Simulation summary

When AgBiClN in R3m (pressurized to 0.5 GPa) is calculated with rev-vdW-DF2, the lattice constant a is 3.625 Å, the lattice constant c is 20.44 Å, the density is 7.843 g/cm³, the mean distance to the nearest neighbour is 2.512 Å, the shortest distance from Cl to its first shell of neighbours is 2.703 Å and the longest distance from Cl to its first shell of neighbours is 2.703 Å.
We ran DFT-r2SCAN on Cu2As in P4/nmm and found that its lattice constant a is 3.779 Å, its lattice constant c is 5.881 Å, its density is 7.990 g/cm³ and its mean distance to the nearest neighbour is 2.460 Å. Measurements on it find a = 3.788, c = 5.942 Å (Cu2Sb type).
When intermetallic CaMg9Co2 in P6/mmm (+1.6% uniaxial strain parallel to [1-100]) is calculated with DFT-PBEsol, the lattice constant a is 8.879 Å, the lattice constant c is 3.926 Å, the density is 2.358 g/cm³, the mean distance to the nearest neighbour is 2.718 Å, the shortest distance from Mg to its first shell of neighbours is 2.546 Å and the longest distance from Mg to its first shell of neighbours is 3.300 Å.
When Mn2Te3 (manganese telluride) in R-3c (+0.8% equibiaxial strain in (0001)) is calculated with DFT-PBEsol, the lattice constant a is 6.712 Å, the density is 7.349 g/cm³, the mean distance to the nearest neighbour is 2.643 Å, the shortest distance from Te to its first shell of neighbours is 2.643 Å and the strain normal to the (0001) plane is -0.517 %.
We ran DFT-PBE on Tb2Fe3MnGe4 in P-4m2 and found that its lattice constant a is 3.938 Å and its lattice constant c is 10.57 Å.
When intermetallic Fe3Co2Ni in P4/mmm (+3% equibiaxial strain in (001)) is calculated with DFT-PBE, the lattice constant a is 2.952 Å, the lattice constant c is 8.033 Å, the density is 8.163 g/cm³, the mean distance to the nearest neighbour is 2.475 Å, the shortest distance from Co to its first shell of neighbours is 2.470 Å and the longest distance from Co to its first shell of neighbours is 2.952 Å.
When Ge3Pt8Si5 in Pm (+2% uniaxial strain parallel to [100]) is calculated with DFT-r2SCAN, the lattice constant a is 5.777 Å, the lattice constant b is 7.243 Å, the lattice constant c is 5.999 Å, the density is 12.69 g/cm³, the mean distance to the nearest neighbour is 2.433 Å and the shortest distance from Ge to its first shell of neighbours is 2.501 Å.
We ran DFT-PBEsol on AlGaNP in P3m1 (-2% uniaxial strain parallel to [11-20]) and found that its lattice constant a is 3.508 Å, its lattice constant c is 5.829 Å, its density is 3.845 g/cm³, its mean distance to the nearest neighbour is 2.027 Å, its shortest distance from Ga to its first shell of neighbours is 2.075 Å and its longest distance from Ga to its first shell of neighbours is 2.336 Å.
When Sc2AlBiO6 (scandium aluminum bismuth oxide) in R3 (25% unlike-species pairs, R3 ordering) is calculated with DFT-PBEsol, the lattice constant a is 5.386 Å, the lattice constant c is 13.70 Å, the density is 6.106 g/cm³ and the mean distance to the nearest neighbour is 2.004 Å.
We ran rev-vdW-DF2 on SnS (tin sulfide) in Imm2 (+2.4% equibiaxial strain in (010)) and found that its lattice constant a is 4.210 Å, its lattice constant c is 4.218 Å and its density is 4.770 g/cm³. Measurements on unstrained SnS (orthorhombic, Pnma) find a density of 5.22 g/cm³ (298 K).
When Al2NP in P-6m2 is calculated with rVV10, the lattice constant a is 3.657 Å, the lattice constant c is 6.087 Å, the density is 2.330 g/cm³ and the mean distance to the nearest neighbour is 2.111 Å.
We ran DFT-PBEsol on TiO2 in P3221 and found that its lattice constant a is 5.713 Å, its lattice constant c is 6.275 Å, its density is 2.243 g/cm³ and its mean distance to the nearest neighbour is 1.808 Å. When TiO2 (rutile, P42/mnm) is measured, the density is 4.2 g/cm³ (293 K).
When In4Te2SeS in P3m1 (+1.5% biaxial strain in the (0001) plane) is calculated with PBE+D3(BJ), the lattice constant a is 4.209 Å, the lattice constant c is 16.76 Å, the density is 5.331 g/cm³, the mean distance to the nearest neighbour is 2.735 Å, the shortest distance from S to its first shell of neighbours is 2.618 Å and the longest distance from S to its first shell of neighbours is 2.618 Å.
We ran DFT (LDA) on W6C5 (tungsten carbide) in C2/m (+1.5% uniaxial strain parallel to [100]) and found that its lattice constant a is 5.326 Å, its lattice constant b is 9.054 Å, its lattice constant c is 5.209 Å, its density is 16.32 g/cm³, its mean distance to the nearest neighbour is 2.136 Å and its shortest distance from W to its first shell of neighbours is 2.113 Å.
When Mg2Pb in Fm-3m is calculated with DFT-PBE, the lattice constant a is 6.915 Å, the density is 5.138 g/cm³ and the mean distance to the nearest neighbour is 2.994 Å. As measured, it has a = 6.836 Å (300 K) and a density of 5.1 g/cm³ (antifluorite).
When a sheet of PbSn3O4 (-1.2% uniaxial strain along a shortest lattice vector) is calculated with DFT-PBEsol, the lattice constant a is 4.017 Å, the lattice constant b is 7.244 Å, the mean distance to the nearest neighbour is 2.204 Å, the height between the outermost atoms is 2.419 Å, the shortest distance from Sn to its first shell of neighbours is 2.159 Å and the longest distance from Sn to its first shell of neighbours is 2.265 Å.